Computed values

compound, symmetry, case, functional, result
Sb2SeBr, R-3m, -, r²SCAN+rVV10, net magnetization 0.00 Bohr magnetons per atom
VUSe₃, Pnma, -, r2SCAN, maximum local magnetic moment 2.26 Bohr magnetons; net magnetization 0.52 T; E(lowest non-FM order) − E(FM) 25 meV per magnetic atom
InZrF7, P21, -, PBE, net magnetization 0.00 Bohr magnetons per atom
RuLi₂O₃, C2/m, -, r2SCAN, atomic volume 8.7 Å³/atom
MgV3O6, P1, transition: Curie, r²SCAN+U fit to orders, spin-wave stiffness D from energy mapping 99 meV Å²
Al₆C₃N₂, R3̄m, -, PBE, formation enthalpy -0.46 eV atom⁻¹
FeSrO₄, I4₁/amd, -, PBE, maximum local magnetic moment 1.13 Bohr magnetons; net magnetization 0.00 T; E(lowest non-FM order) − E(FM) -24 meV per magnetic atom
PbCa₂O₃, P2₁/m, -, r²SCAN+rVV10, atomic volume 15.3 Å³/atom
Na3PdH7, R-3m, -, r2SCAN, net magnetization 0.00 Bohr magnetons per atom
Rb2AgBiI6, P-3, -, r²SCAN+rVV10, calculated density 5.00 g/cm³; decomposition energy (negative if stable) 23 meV atom⁻¹; cohesive energy of the solid 2.55 eV atom⁻¹
Y₂GeI₂, R3̄m, -, PBE, "computed smallest direct band-gap energy Eg,dir 0.56 eV"
Rh₂AsSe₃, P2₁, -, r²SCAN+rVV10, modulus of rigidity 72 GPa; Young modulus 184 GPa
Mn4C, Pm-3m, -, r2SCAN, net magnetization 1.10 Bohr magnetons per atom
Li4V5O8(AsO4)3, Pm, -, HSE06, "computed smallest direct band-gap energy Eg,dir 3.07 eV; calculated density 3.50 g/cm³"
NiCrAs, P6̄2m, treated as non-magnetic, r2SCAN, bulk modulus B 208 GPa
Ni₃SrO₆, C2/m, -, r²SCAN+U, calculated density 4.90 g/cm³